Calculated properties

When a substitutional Te impurity at the Se site in cubic Pt3Bi2Se2 in I213, no. 199 (1 in 8) is calculated with optB88-vdW (remark: doubtful: it includes the strain energy of another functional's geometry), the substitution energy is 0.2 eV.

We ran PBEsol on S substituting for Se in Sr3Sc2Cu2O5Se2 in I4/mmm (1 in 4) and found that its substitution energy is -0.3 eV.

We ran WC on a substitutional Mo impurity at the Si site in orthorhombic Mg2SiO4 in Cmc21, no. 36 (1 in 6) (remark: doubtful: it includes the strain energy of another functional's geometry) and found that its substitution energy is 3.7 eV.

When a substitutional Au impurity at the Rh site in cubic Laves phase LaRh2 (1 in 16) is calculated with r2SCAN, the substitution energy is -0.1 eV.

We ran HSE06 on a substitutional Pb impurity at the Li site (site 2 of 3) in monoclinic Li3NbO4 in P2/c, no. 13 (1 in 12) and found that its substitution energy is 6.2 eV.

We ran PET-MAD-S 1.6 (machine-learned potential) on a substitutional Ga impurity at the Ge site in tetragonal LaTaGe in P4/nmm, no. 129 (1 in 8) and found that its substitution energy is 0.7 eV.

When a substitutional Au impurity at the Al site in chalcopyrite CuAlS2 (1 in 8) is calculated with r2SCAN+D3(BJ)-ATM, the substitution energy is 3.9 eV.

We ran HSE06 on a substitutional Sn impurity at the In site in orthorhombic YScInN3 in Pmmn, no. 59 (1 in 8) (remark: doubtful: it includes the strain energy of another functional's geometry) and found that its substitution energy is 1.4 eV.

When a substitutional Se impurity at the P site in cubic BaIrP in P213, no. 198 (1 in 8) is calculated with r2SCAN+SOC (remark: doubtful: it includes the strain energy of another functional's geometry), the substitution energy is 0.3 eV.

We ran optPBE-vdW on a substitutional Mn impurity at the Hf site in hexagonal Hf2S in P63/mmc, no. 194 (1 in 16) (remark: doubtful: it includes the strain energy of another functional's geometry) and found that its substitution energy is 2.6 eV.

When a substitutional Pb impurity at the Ge site in stannite-type Cu2ZnGeS4 (1 in 4) is calculated with r2SCAN, the substitution energy is 1.0 eV.

When a substitutional W impurity at the Nb site in tetragonal TiNbGe in I4/mmm, no. 139 (1 in 10) is calculated with HSE06, the substitution energy is 0.5 eV.

We ran r2SCAN+rVV10 on a substitutional Cl impurity at the Se site (site 3 of 3) in trigonal TaPtSSe3 in P3m1, no. 156 (1 in 12) and found that its substitution energy is 0.2 eV.

We ran vdW-DF2 on a substitutional Nb impurity at the Ta site in monoclinic HfTaVSi6 in P2, no. 3 (1 in 4) (remark: doubtful: it includes the strain energy of another functional's geometry) and found that its substitution energy is -0.2 eV.

We ran PET-MAD-S 1.6 (machine-learned potential) on a substitutional La impurity at the Ba site in cubic BaSi2 in P4332, no. 212 (1 in 8) and found that its substitution energy is -0.1 eV.

We ran PBEsol on a substitutional Mo impurity at the Zr site in rhombohedral LaZrN2 in R-3m, no. 166 (1 in 7) and found that its substitution energy is 3.3 eV.

When a substitutional Ga impurity at the Zr site in scheelite-type ZrGeO4 (1 in 8) is calculated with PET-OMat-S+D3(BJ) (machine-learned potential), the substitution energy is 7.7 eV.

When a substitutional Nb impurity at the Zr site in tetragonal ZrIrPt2 in P4/mmm, no. 123 (1 in 8) is calculated with r2SCAN, the substitution energy is 1.3 eV.

When La substituting for Y (next to 2 As and 4 Se) in Y4AsSe3 in I4/mmm (1 in 16) is calculated with TM (remark: doubtful: it includes the strain energy of another functional's geometry), the substitution energy is -0.1 eV.

We ran vdW-DF2 on a substitutional Bi impurity at the Te site (site 2 of 3) in monoclinic WMo3Se5Te3 in Pm, no. 6 (1 in 6) and found that its substitution energy is 1.3 eV.

We ran optPBE-vdW on Ti substituting for Zr (6-fold site) in Zr10FeSb5 in C2 (1 in 20) (remark: doubtful: it includes the strain energy of another functional's geometry) and found that its substitution energy is 0.0 eV.

When a substitutional Fe impurity at the Zn site in chalcopyrite ZnSnAs2 (1 in 8) is calculated with HSE06 (remark: doubtful: it includes the strain energy of another functional's geometry), the substitution energy is 0.6 eV.

When Rh substituting for Co in CaCo2In9 in P6/mmm (1 in 6) is calculated with HSE06, the substitution energy is -2.2 eV.

We ran HSE06 on a substitutional S impurity at the N site (site 3 of 7) in monoclinic ScGa3Al3N7 in Cm, no. 8 (1 in 21) and found that its substitution energy is 2.3 eV.